Simulation summary

DFT-r2SCAN run on CdZn3Se2Te2 (R3m) finished: density of states within about 0.2 eV of the Fermi energy = 0.274 states/eV per atom
PBEsol+SOC run on NbMnCoPt intermetallic (Pmmm) finished: density of states within about 0.2 eV of the Fermi energy = 0.839 states/eV per atom, highest spin magnetic moment among all atomic sites = 1.911 μB, maximum absolute site-resolved orbital moment m_orb = 0.059 μB
WC run on K2Au (P6/mmm), on the lattice of K2Cu finished: density of states within about 0.2 eV of the Fermi energy = 0.360 states/eV per atom, mean Fermi speed = 6.696 10⁵ m/s
TASK run on zirconium nickel gallium antimonide Zr2Ni4GaSb (P-3m1) finished: density of states within about 0.2 eV of the Fermi energy = 0.476 states/eV per atom
HISS run on HfIrNi (Cmcm) finished: density of states within about 0.2 eV of the Fermi energy = 0.450 states/eV per atom
rSCAN run on Ta4W2Mo3 intermetallic (P-3m1) finished: density of states within about 0.2 eV of the Fermi energy = 0.594 states/eV per atom
SG4 run on NiPtCuAl3 intermetallic (Pmm2) finished: density of states within about 0.2 eV of the Fermi energy = 0.434 states/eV per atom
optB88-vdW run on Au6InSn intermetallic (Cmmm), applied [100]–[010] shear of +2.25% finished: density of states within about 0.2 eV of the Fermi energy = 0.364 states/eV per atom
MS1 run on MgNi2Ga intermetallic (Fm-3m) finished: density of states within about 0.2 eV of the Fermi energy = 0.625 states/eV per atom, mean Fermi speed = 5.042 10⁵ m/s
OFR2 run on ZrAu3 intermetallic (Pmmn), biaxially strained by +3% in the (010) plane finished: density of states within about 0.2 eV of the Fermi energy = 0.541 states/eV per atom
optB88-vdW run on cobalt iridium silicide Co3Ir2Si5 (C2/m) finished: density of states within about 0.2 eV of the Fermi energy = 0.503 states/eV per atom
DFT-PBEsol run on Sc2Au2Zn3 (C2/m) finished: density of states within about 0.2 eV of the Fermi energy = 0.523 states/eV per atom
DFT-r2SCAN run on hafnium cobalt telluride Hf6CoTe2 (P-62m) finished: density of states within about 0.2 eV of the Fermi energy = 0.505 states/eV per atom
DFT-HSE06 run on WCo2Ni intermetallic (P4/mmm) (remark: doubtful: the average over energy may be far from the value at the Fermi level itself, and can even change the other way) finished: density of states within about 0.2 eV of the Fermi energy = 0.223 states/eV per atom
rSCAN run on GeBi2Se2Te2 (R-3m) finished: density of states within about 0.2 eV of the Fermi energy = 0.397 states/eV per atom
DFT-PBEsol run on hafnium titanium arsenide HfTiAs (P-62m), in the HfTiP lattice finished: density of states within about 0.2 eV of the Fermi energy = 0.849 states/eV per atom
DFT-PBEsol run on Mg2Hf2Zr intermetallic (I4/mmm) finished: density of states within about 0.2 eV of the Fermi energy = 0.672 states/eV per atom
M11-L run on Ge2Si5C (P3m1), at 6 GPa finished: density of states within about 0.2 eV of the Fermi energy = 0.063 states/eV per atom
DFT (LDA) run on SrBa2In3AsSb2 (Amm2), in the Na3Ba2SrAsSb2 lattice finished: density of states within about 0.2 eV of the Fermi energy = 0.444 states/eV per atom
DFT-HSE06 run on Ta4RhFe3 intermetallic (P4/mmm) finished: density of states within about 0.2 eV of the Fermi energy = 0.642 states/eV per atom, near-EF spin polarization = 37.50 %, highest spin magnetic moment among all atomic sites = 2.582 μB
DFT-PBEsol run on hafnium titanium germanide HfTi3Ge4 (Pmmm) finished: density of states within about 0.2 eV of the Fermi energy = 0.539 states/eV per atom
BLYP run on Au6In2SnSb (P-6m2) finished: density of states within about 0.2 eV of the Fermi energy = 0.469 states/eV per atom
DFT-HSE06 run on Fe2CoMn3 intermetallic (P2/m) (remark: not the ground state; doubtful) finished: density of states within about 0.2 eV of the Fermi energy = 0.776 states/eV per atom
DFT (LDA) run on Sn7Te (Fm-3m) finished: density of states within about 0.2 eV of the Fermi energy = 0.665 states/eV per atom